Computed values

| Formula | Symmetry | Method | Remark | Result |
|---|---|---|---|---|
| orthorhombic Ba2PdF6(111) covered by orthorhombic PtSi(011) | - | r²SCAN+rVV10 with HSE06 band edges | this method failed a lab check: a barrier's change between two metals on one substrate | Schottky barrier height for electrons 1.31 eV; Schottky barrier height for holes 2.71 eV |
| BiGeTe3 | P-31m | r²SCAN+D4 | - | in-plane strain for the best simple symmetry-conserving match to (0001)-oriented MoS2 13.89 % |
| Fm-3m Cu(110) on P-3m1 MgCl2(0001) | - | r²SCAN+rVV10 | this method failed a lab check: work of separation | interfacial work of separation 0.289 J/m2 |
| NiAl(110) on NbN(001) (rock salt structure) | - | r²SCAN+rVV10 | - | interfacial work of separation 2.07 J/m2; adhesion work (no more than twice the surface energy of the metal) 2.07 J/m2; equilibrium contact angle 88.1 degrees; vertical distance across the interface 2.09 angstrom |
| In0.4375Ga0.5625As0.5625P0.4375/Al0.5Ga0.5As on GaAs0.5625P0.4375(001) | - | HSE06 + spin-orbit coupling | - | conduction band discontinuity ΔEc (positive if higher in Al0.5Ga0.5As) 0.281 eV; valence band discontinuity ΔEv (positive if higher in In0.4375Ga0.5625As0.5625P0.4375) 0.192 eV; computed band gap Eg of In0.4375Ga0.5625As0.5625P0.4375 1.33 eV; computed band gap Eg of Al0.5Ga0.5As 1.80 eV |
| ML WSe2 in contact with Zr(0001) | - | r²SCAN+rVV10 with HSE06 band edges | this method failed a lab check: a barrier's change between two contacts, against spectra | Schottky barrier height for electrons 0.594 eV; Schottky barrier height for holes 1.16 eV |
| MoTe2/MoTeS bilayer | - | r²SCAN+rVV10 | - | interfacial binding energy (Eb) 17.9 meV/Å²; d_interlayer 3.56 angstrom; interlayer dipole step -0.215 eV |
| fcc Cu(100)/cubic VFeSb(100) interface | - | r²SCAN+rVV10 | this method failed a lab check: work of separation | interfacial work of separation 2.87 J/m2 |
| CdBr2/In2Se3-down bilayer | - | r²SCAN+rVV10 with HSE06 band edges | - | conduction band discontinuity ΔEc (positive if higher in CdBr2) 0.470 eV |
| hexagonal Tm(0001)/body-centered cubic W(110) interface | - | r²SCAN+rVV10 | - | interfacial work of separation 3.76 J/m2; shortest interatomic distance across the interface 2.81 angstrom; contact potential difference Φ(Tm) − Φ(W) -1.65 eV |
| trigonal CaMg2Bi2(0001)/cubic BaSnO3(100) interface, fit 2 | - | r²SCAN+rVV10 | - | interfacial work of separation 1.97 J/m2; shortest interatomic distance across the interface 2.07 angstrom; dipole potential step across the interface 0.274 eV |
| tetragonal Ba3In2O6(001)/cubic GaAs(100) interface | - | r²SCAN+rVV10 | - | interfacial work of separation 0.970 J/m2; shortest interatomic distance across the interface 1.94 angstrom; dipole potential step across the interface -2.35 eV |
| Pm-3m LaZn(110) on Fm-3m NbC(100) | - | r²SCAN+rVV10 | - | interfacial work of separation 2.22 J/m2; shortest interatomic distance across the interface 2.08 angstrom; contact potential difference Φ(LaZn) − Φ(NbC) -0.649 eV |
| InP(001) covered by Ir | - | r2SCAN | - | interface energy 0.400 J/m2 |
| Cu3Ag on an amorphous ZrO2 substrate | - | r2SCAN | a learned potential made the glass; this method failed a lab check: effective work function on HfO₂ | EWF 4.05 eV |
| hexagonal MoN(10-10)/cubic GaP(110) interface | - | r²SCAN+rVV10 | this method failed a lab check: work of separation | interfacial work of separation 2.19 J/m2 |
| hexagonal ZnO(10-10)/orthorhombic Ag3AsS4(110) interface | - | r²SCAN+rVV10 | - | interfacial work of separation 0.678 J/m2; shortest interatomic distance across the interface 2.23 angstrom; dipole potential step across the interface -0.122 eV |
| monoclinic Sr2B2O5(101)/monoclinic Ag2ZnSiO4(010) heterojunction | - | r²SCAN+rVV10 with HSE06 band edges | - | valence band discontinuity ΔEv (positive if higher in Sr2B2O5) -0.209 eV; conduction band discontinuity ΔEc (positive if higher in Sr2B2O5) 3.78 eV |
| cubic InAs(110)/cubic ZnTe(110) heterojunction | - | r²SCAN+rVV10 with HSE06 band edges | - | valence band discontinuity ΔEv (positive if higher in InAs) 0.150 eV; conduction band discontinuity ΔEc (positive if higher in InAs) -1.59 eV |
| hexagonal NbN(10-10)/rhombohedral CaCN2(01-12) interface, fit 2 | - | r²SCAN+rVV10 | - | shortest interatomic distance across the interface 2.07 angstrom; dipole potential step across the interface 1.84 eV |
| Ni3Ru on an amorphous SiO2 substrate | - | r2SCAN | a learned potential made the glass | EWF 4.33 eV; work function of the metal surface exposed by separating the interface 4.47 eV; unrelaxed interfacial separation energy per unit area 0.985 J/m2 |
| hexagonal SrAgP(10-10) covered by hexagonal Mo2GaC(0001) | - | r²SCAN+rVV10 with HSE06 band edges | this method failed a lab check: a barrier's change between two metals on one substrate | Schottky barrier height for electrons 0.936 eV; Schottky barrier height for holes 0.00704 eV |
| amorphous Al0.9Pr0.1O1.5/GaN interface | - | r²SCAN with hybrid band edges | a learned potential made the glass; 4f levels left out | valence band discontinuity ΔEv (positive if higher in GaN) 1.19 eV |
| ML MoTe2 in contact with HfSiS | - | r²SCAN+rVV10 | - | unrelaxed separation energy per unit area 0.307 J/m2; out-of-plane spacing between the 2D layer and the electrode 3.51 angstrom; contact work function 4.73 eV; vacuum level shift on adding the 2D layer -0.0175 eV |
| cubic SrTl(100)/t-ZrO2(001) interface | - | r²SCAN+rVV10 | - | shortest interatomic distance across the interface 2.39 angstrom; dipole potential step across the interface -0.802 eV |
| junction between β-Ga0.75Al1.25O3 and β-Ga2O3 on β-Al0.5Ga1.5O3(001) | - | a dielectric-dependent hybrid + spin-orbit coupling | - | conduction band discontinuity ΔEc (positive if higher in β-Ga2O3) -1.14 eV; computed band gap Eg of β-Ga0.75Al1.25O3 6.49 eV; computed band gap Eg of β-Ga2O3 5.15 eV |
| R-3m Sr2NBr(10-14) on P63/mmc SrAgP(10-12), fit 2 | - | r²SCAN+rVV10 | - | interfacial work of separation 0.800 J/m2; shortest interatomic distance across the interface 2.27 angstrom; dipole potential step across the interface -1.01 eV |
| trigonal Mg3Sb2(0001) covered by tetragonal MnIr(110) | - | r²SCAN+rVV10 with HSE06 band edges | this method failed a lab check: a barrier's change between two metals on one substrate | Schottky barrier height for electrons -0.0771 eV; Schottky barrier height for holes 0.595 eV |
| tetragonal ZnCN2(110)/trigonal CaZn2As2(10-11) heterojunction | - | r²SCAN+rVV10 with HSE06 band edges | - | valence band discontinuity ΔEv (positive if higher in ZnCN2) -2.96 eV; conduction band discontinuity ΔEc (positive if higher in ZnCN2) 0.743 eV |
| cubic RuAl(110)/orthorhombic AlO2H(100) interface | - | r²SCAN+rVV10 | this method failed a lab check: work of separation | interfacial work of separation 0.779 J/m2 |
| P41212 TeO2(101) on Pmn21 Te2SO7(010) | - | r²SCAN+rVV10 with HSE06 band edges | - | valence band discontinuity ΔEv (positive if higher in TeO2) 2.46 eV; conduction band discontinuity ΔEc (positive if higher in TeO2) 1.76 eV |
| cubic RbH(110)/tetragonal CdSnP2(110) heterojunction, fit 2 | - | r²SCAN+rVV10 with HSE06 band edges | - | valence band discontinuity ΔEv (positive if higher in RbH) -1.66 eV; conduction band discontinuity ΔEc (positive if higher in RbH) 1.04 eV |